formula	space group	case	theory	remark	hole mass (harmonic mean over directions) [m_e]
FeC4O4	Ibam	-1% uniaxial strain along [100]	MS-PBEl	-	3.423
C8H22N2O20	P-1	at 3 GPa	rev-vdW-DF2	doubtful	2.685
PbCdF4	P4/mmm	at 20 GPa	HSE06 hybrid DFT	doubtful	2.059
Pb4MgSe2Te3	I4mm	-	r2SCAN meta-GGA	doubtful	0.209
Ge5Si2	R3m	at 4.5 GPa	LAK	-	0.151
CaSiF6 (calcium silicofluoride)	R-3	-	HSE06 hybrid DFT	doubtful	7.223
C16H11IO	P1	-	r²SCAN+rVV10	-	2.232
LiH3O2	C2/m	(001) biaxial strain, ε∥ = +1.5%, ε⊥ = 0	rev-vdW-DF2	doubtful	3.736